First-principles data

[DFT (PBEsol)] orthorhombic RuAg6IrPd (Imm2): density of states within about 0.4 eV of the Fermi level = 0.745 states/eV per atom, spin polarisation near the Fermi level = -17.45 %, largest spin moment on one atom = 1.404 μB, energy of mixing from RuAg6Pd2 and RuAg6Ir2 in the Immm structure = -2.714 meV/atom
[hybrid DFT (HSE06)] TiNb2Sb (P42/mmc), neutral Nb vacancy, 32-atom cell: density of states within about 0.4 eV of the Fermi level = 0.748 states/eV per atom
[DFT (r2SCAN)] cubic Zr6RhSn (Pm-3), Cu atom occupying a Rh lattice site, 1 in 4: density of states within about 0.4 eV of the Fermi level = 1.012 states/eV per atom
[r²SCAN+rVV10] trigonal Pt3Ni4Ge4 (P3m1), Pd atom occupying a Pt lattice site (14-fold site), 1 in 9: density of states within about 0.4 eV of the Fermi level = 0.436 states/eV per atom
[HISS] orthorhombic IrCo5Al6 (Cmmm): density of states within about 0.4 eV of the Fermi level = 0.227 states/eV per atom
[HSEsol] triclinic SnPt3S5Te3 (P1), Se atom occupying a Te lattice site (site 3 of 3), 1 in 6: density of states within about 0.4 eV of the Fermi level = 0.084 states/eV per atom
[EV93] orthorhombic Sr2MgPd3Ge4 (C222), Ba atom occupying a Sr lattice site, 1 in 6: density of states within about 0.4 eV of the Fermi level = 0.484 states/eV per atom
[hybrid DFT (HSE06)] monoclinic Ti3W5 (C2/m), neutral vacant W site (next to 2 Ti and 12 W), 24-atom cell: density of states within about 0.4 eV of the Fermi level = 0.825 states/eV per atom